{"compound": "(10-11) Ba2Sn(AsO4)2 surface", "space_group": "#166", "method": "r2SCAN", "surface energy γ [J/m²]": 0.29}
{"compound": "(213) NaLa8Ag7O16 surface", "space_group": "#2", "method": "r2SCAN", "surface energy γ [J/m²]": 0.57}